amorphous ternary oxide containing gallium and zinc in a mole ratio of 2 to 1, Ga atom (bonded to 5 O; to 4 O without the defect; 3.75 Å from the defect) at an O vacancy (charge +2; the missing O was bonded to 2 Ga and 1 Zn; nearest metals Ga at 1.8 Å, Zn at 2.3 Å, Ga at 2.4 Å, Ga at 3.1 Å and Ga at 3.1 Å) by DFT-r2SCAN (remark: such values missed their lab check; a learned potential made the glass) -> ⁷¹Ga QCC (C_Q) 9.8 MHz, asymmetry ηQ of the quadrupole coupling tensor 0.85
amorphous ternary oxide containing indium and gallium in a mole ratio of 1 to 1, Ga atom (bonded to 4 O; 3.75 Å from the defect) at an O vacancy holding one H (charge +1; as H on metal; the missing O was bonded to 1 In and 2 Ga; nearest metals Ga at 1.6 Å, In at 2.1 Å, Ga at 2.1 Å, In at 3.5 Å and Ga at 3.7 Å) by HSE06 on r²SCAN geometries (remark: such values missed their lab check; a learned potential made the glass; the sign means little, as η is near 1) -> ⁷¹Ga QCC (C_Q) 17.8 MHz
silicon, gold–iron defect pair (Au_Si–Fe_i), charge +1, spin 1, about Cs symmetry, nucleus: Si with 3 Si at 2.36 to 2.38 Å, 1 Au at 2.49 Å and 1 Fe at 2.57 Å, 2.57 Å from the atom with the most spin, mean of 2 alike by r²SCAN on HSE06 geometries (remark: may be spin-contaminated) -> N↑ − N↓ in the atom's Voronoi cell -0.043 electrons
BH3 on the (0001) face of ruthenium precovered by N,N′-dimethylacetamidinate at 3.1 per nm², 1.59 nm² cell, Me-amd: N,N'-dimethylacetamidinate by optB88-vdW//rev-vdW-DF2 (remark: the same calculation in rev-vdW-DF2 missed its lab check on clean surfaces; the clean surface's cell may differ in width) -> change in adsorption energy relative to the clean surface (positive = weaker binding) 0.32 eV
monoclinic ZrO2 (space group P21/c), Ge on Zr's site next to Si on Zr's site, charge +1, C1 symmetry, local vibrational mode: the highest of 3, mainly a stretch of O-Si by RPBE at r²SCAN's lattice (remark: its lab check passed, but had no case like this) -> harmonic frequency ω 914 cm^-1
amorphous Ga-Zn oxide (Ga:Zn = 1:2), O atom (bonded to 2 Ga and 1 Zn; 3.37 Å from the defect) at an O vacancy holding two H (charge +2; as one H on metal and a hydroxyl; the missing O was bonded to 2 Ga and 1 Zn; nearest metals Ga at 1.9 Å, Ga at 1.9 Å, Ga at 2.9 Å, Zn at 3.0 Å and Zn at 3.3 Å) by LAK on r²SCAN geometries (remark: such values missed their lab check; a learned potential made the glass) -> nuclear quadrupole coupling constant C_Q of ¹⁷O 4.55 MHz
AlN(0001) with 75% F coverage relative to the top-layer Al sites, surface F atom (bonded to Al; level with the adsorbate-free surface's top heavy atom; F-Al 1.66 Å; one of 2 alike) beside reacted SiMe3Cl (split into C3H9Si (on F) and Cl (on Al)), coverage 1.00 per nm² by r²SCAN ΔSCF on r²SCAN+rVV10 geometries (remark: its lab check passed, but had no case like this; the slab has an unscreened polarization field; the slab's own field lowers the top's lines by roughly 0.55 eV against the substrate's; other products may be lower) -> F 1s core-level binding energy (CLBE, from the surface's pre-adsorption vacuum level, aligned to one measured peak) 690.32 eV
amorphous Ga-Zn oxide (Ga:Zn = 5:1), O atom (bonded to 2 Ga and 1 Zn; 2.68 Å from the defect) at an O vacancy (charge 0; the missing O was bonded to 3 Ga; nearest metals Ga at 1.6 Å, Ga at 1.7 Å, Ga at 2.3 Å, Ga at 3.2 Å and Ga at 3.3 Å) by LAK on r²SCAN geometries (remark: such values missed their lab check; a learned potential made the glass; includes a lasting rearrangement of the glass) -> nuclear quadrupole coupling constant C_Q of ¹⁷O 5.80 MHz
reaction SiH3CH3* → SiH2CH3* + H* on Si-terminated PtSi(011) (axes b < a < c) precovered with 4.4 PF3 per nm², 1.58 nm² cell by rev-vdW-DF2 (remark: the layer has a lower arrangement that the search missed; counts from the reactant's rearranged layer; the search may have missed a lower arrangement of the layer) -> Si-H bond length in the transition state (breaking bond) 1.73 angstrom, magnitude of the imaginary vibrational wavenumber at the saddle point, slab kept rigid 440 cm^-1, net Bader charge of the adsorbate at the transition state -0.05 e, zero-point vibrational energy correction to the forward reaction barrier -0.03 eV
amorphous Al2O3 with 7.2 OH per nm², N atom (in a molecule with no bond to the surface; bonded to 2 C and Si; accepting an H bond from O) of intact adsorbed SiH3(NiPr2), coverage 0.90 per nm² by HSE06 ΔSCF on r²SCAN+rVV10 geometries (remark: its lab check passed, but had no case like this; one small patch, and a learned potential made the glass; the surface is metastable, as it has a lower form) -> N 1s core-level binding energy (CLBE, from the surface's pre-adsorption vacuum level, aligned to one measured peak) 403.70 eV
reaction Rh(C2H4)2(acac)* → Rh(C2H4)2* + acac* on Rh(111) precovered with 7.6 CO per nm², 1.57 nm² cell, acac: acetylacetonate by harmonic transition-state theory on RPBE//rev-vdW-DF2 (remark: the barrier may be far too high, as the path may not begin at the reactant's lowest pose; DFT didn't follow the whole path; may be too fast, as any rise to the separated fragments isn't counted; the reactant is unbound in this method, so this means little) -> log10 of the rate constant of the forward reaction in s⁻¹ at 200 °C 3.7, log10 of the rate constant of the forward reaction in s⁻¹ at 300 °C 5.6, log10 of the rate constant of the forward reaction in s⁻¹ at 400 °C 6.9
Ga3AlP4 (space group P-43m), Ta on Ga's site, an ordered alloy by r²SCAN with HSE06 band edges -> ZPL energy for electron capture by the +1 charge state 1.27 eV, Franck-Condon shift dFC for capture of an electron by a center of charge +1 0.11 eV, FWHM at 300 K of the luminescence from electron capture by a centre of charge +1 0.18 eV